Simulation summary

Within PBEsol, A15 Ta3Au (space group Pm-3n) (-0.75% biaxial strain in the (001) plane) is found to have a mass density of 17.91 g cm⁻³, an average nearest-neighbor distance ⟨dNN⟩ of 2.650 Å, a shortest Au–neighbor distance in the first coordination shell of 2.873 Å, a distance from Au to its farthest first-shell neighbor of 2.898 Å and a (001) out-of-plane strain of 0.420 %.
Hf2Mo3N5 (space group R-3m) was studied in PBEsol, where its mass density equals 11.35 g cm⁻³, its average nearest-neighbor distance ⟨dNN⟩ equals 2.179 Å, its unit-cell parameter a equals 3.187 Å, its length of lattice vector c equals 35.66 Å and its average nearest-neighbor distance at the 6-coordinate Mo site equals 2.163 Å.